{"compound": "Ta3W4Cr", "space_group": "P4/mmm", "system": "Mn substituting for Cr, 1 in 4", "method": "HSE06", "electronic DOS in a window of about ±0.4 eV centered on the Fermi energy [states/eV per atom]": 0.445}
{"compound": "Hf₄TaC₃N₂", "space_group": "Cm", "system": "neutral vacant hafnium site (site 2 of 4), 30-atom cell", "method": "r2SCAN", "electronic DOS in a window of about ±0.4 eV centered on the Fermi energy [states/eV per atom]": 0.183}
{"compound": "BaPdGe₂", "space_group": "R3̄m", "system": "neutral vacant germanium site, 52-atom cell", "method": "AM05", "electronic DOS in a window of about ±0.4 eV centered on the Fermi energy [states/eV per atom]": 0.369}
{"compound": "marcasite-type CoSe₂", "system": "magnesium substitutional on cobalt, 1 in 8", "method": "LDA", "electronic DOS in a window of about ±0.4 eV centered on the Fermi energy [states/eV per atom]": 0.647}
{"compound": "Mg₂Y₃Ag", "space_group": "P4/mmm", "method": "r2SCAN", "electronic DOS in a window of about ±0.4 eV centered on the Fermi energy [states/eV per atom]": 0.875}
{"compound": "SrAu₄ZnIn", "space_group": "I4̄m2", "system": "neutral oxygen interstitial, 28-atom cell", "method": "EV93", "electronic DOS in a window of about ±0.4 eV centered on the Fermi energy [states/eV per atom]": 0.298}
{"compound": "ScHfZr₂", "space_group": "P4/mmm", "method": "HSE06", "electronic DOS in a window of about ±0.4 eV centered on the Fermi energy [states/eV per atom]": 1.068}
{"compound": "CsRb₃F₈", "space_group": "Immm", "method": "HSE06", "remark": "doubtful: the average over energy may be far from the value at the Fermi level itself, and can even change the other way", "electronic DOS in a window of about ±0.4 eV centered on the Fermi energy [states/eV per atom]": 0.730}
{"compound": "HfTiSi", "space_group": "P31m", "method": "HSE06", "electronic DOS in a window of about ±0.4 eV centered on the Fermi energy [states/eV per atom]": 0.402}
{"compound": "Ta₃Nb₄Co₆", "space_group": "R3̄m", "method": "HISS", "electronic DOS in a window of about ±0.4 eV centered on the Fermi energy [states/eV per atom]": 0.636}
{"compound": "Mg2Ti4CN", "space_group": "P-3m1", "method": "OFR2", "electronic DOS in a window of about ±0.4 eV centered on the Fermi energy [states/eV per atom]": 0.687}
{"compound": "PdAu6Sn", "space_group": "P-6m2", "method": "MS-PBEl", "electronic DOS in a window of about ±0.4 eV centered on the Fermi energy [states/eV per atom]": 0.333}